[r2SCAN meta-GGA] Ca4PdZn (P4/mmm): phonon-induced electrical resistivity parallel to the basal plane at 300 K = 19.96 μΩ-cm, ρph(300 K) along c = 11.15 μΩ-cm, electron-phonon mass enhancement parameter λ = 0.209, 300 K electron mean free path = 13.40 nm
[HSE06+D3(BJ)] BiSeCl (P21/m): E_form = -0.71 eV per atom
[DFT (PBEsol)] In5NP2As2 (R3m), at 2 GPa: lowest Γ-point phonon frequency excluding acoustic modes (imaginary reported as negative) = 28.90 cm^-1
[rVV10] Sn3S2Se4 (#8): mh* (harmonic average over directions) = 0.591 m_0, polycrystalline shear modulus in the Voigt-Reuss-Hill approximation = 17.76 GPa, Hill-averaged Young's modulus = 45.56 GPa, Poisson's ratio from the Hill-averaged bulk and shear moduli = 0.282
[PET-OMAD-S (machine-learned potential)] B2 cesium iodide, P = 2 GPa: polycrystalline longitudinal sound velocity = 2.637 km s⁻¹, polycrystalline transverse sound velocity = 1.457 km s⁻¹, Debye temperature from elastic wave velocities = 140.9 K; vs experiment: CsI (CsCl structure, Pm-3m) at ambient pressure: longitudinal speed of sound = 2.212 km/s (polycrystal, derived from elastic constants and density, VRH average), Debye temperature = 126 K (298 K, from elastic constants); CsI (CsCl type, Pm-3m) at ambient pressure: transverse speed of sound = 1.276 km/s (286 K, Hill average from single-crystal constants, ultrasonic pulse)
[r2SCAN-L] CaCuRuSi2 (#119): N(E) within ~0.2 eV of EF = 0.558 states/eV per atom
[SCAN] aluminum nitride (#136), uniaxial strain ∥ [110]: +3%: energy relative to the unstrained structure = 9.480 meV atom⁻¹, uniaxial tensile stress (negative in compression) = 9.570 GPa
[WC] Pt3Al (#221), (001) in-plane biaxial strain of -3.6%: N(E) within ~0.2 eV of EF = 0.649 states/eV per atom, mean Fermi velocity ⟨vF⟩ = 3.884 10⁵ m/s
[HSE06 hybrid DFT] distrontium germanide (#225), uniaxial strain ∥ [111]: -1.5%: calculated band-gap energy = 0.73 eV
[DFT-LDA] Ba2CaNbS6 (C2/m) (remark: doubtful: it includes the strain energy of another functional's geometry): E_form = -1.63 eV per atom
[SG4] CsInTe2 (#119) (remark: without LO-TO splitting): highest optical phonon frequency at Γ = 182 cm^-1
[HSE06+D3] BiAlSe3 (#160): calculated band-gap energy = 1.26 eV
[HSE06 hybrid DFT] BaAg2Al (#166): N(E) within ~0.2 eV of EF = 0.492 states/eV per atom, mean Fermi velocity ⟨vF⟩ = 6.466 10⁵ m/s, polycrystalline shear modulus in the Voigt-Reuss-Hill approximation = 18.34 GPa, Hill-averaged Young's modulus = 47.82 GPa, single-crystal elastic constant C11 = 87.36 GPa, single-crystal elastic constant C12 = 33.96 GPa
[HSE06 hybrid DFT] WCrSi2C4 (#156): calculated band-gap energy = 0.00 eV
[GLLB-SC] ordered GaSe1.75S0.25 (#1): CBM effective mass = 0.26 m_0
[DFT (PBEsol)] ScCa2BiO6 (#146): lowest Γ-point phonon frequency excluding acoustic modes (imaginary reported as negative) = 169.5 cm^-1, average high-frequency dielectric constant = 4.938, mean long-wavelength refractive index = 2.222, birefringence (ne − no) = -0.029